Computed values

Calculations on a 2D form of CoTe (P4/nmm, tetragonal) (4-layer) with DFT-r2SCAN yield a vacuum work function of 4.20 eV.
With rev-vdW-DF2, we obtain for a (10-10) film of LaRhGa (about 12 Å thick (on the ordered crystal's own axes)) a vacuum work function of 2.91 eV.